{"formula": "AgNO2", "sg": "Imm2", "case": "electrons", "xc": "r²SCAN with spin–orbit coupling", "remark": "The undoped crystal's own electrons and holes change the coefficient by 10 μV/K or more up to 10¹⁸ per cm³ at 900 K, and the second set's often at heavier doping and lower temperature too. Those values hang on the gap, and on giving electrons and holes the same relaxation time. r2SCAN usually makes a gap too narrow. HSE06 gives these bands a gap of 2.65 eV", "S (900 K, doping 1e+18 cm⁻³) [μV K⁻¹]": -734, "S (900 K, doping 1e+19 cm⁻³) [μV K⁻¹]": -587, "S (900 K, doping 1e+20 cm⁻³) [μV K⁻¹]": -390, "S (900 K, doping 1e+21 cm⁻³) [μV K⁻¹]": -195}
{"formula": "vacancy-ordered double perovskite cesium zirconium chloride", "case": "electron transport", "xc": "r²SCAN with spin–orbit coupling", "S (600 K, doping 1e+18 cm⁻³) [μV K⁻¹]": -791, "S (600 K, doping 1e+19 cm⁻³) [μV K⁻¹]": -593, "S (600 K, doping 1e+20 cm⁻³) [μV K⁻¹]": -394, "S (600 K, doping 1e+21 cm⁻³) [μV K⁻¹]": -195}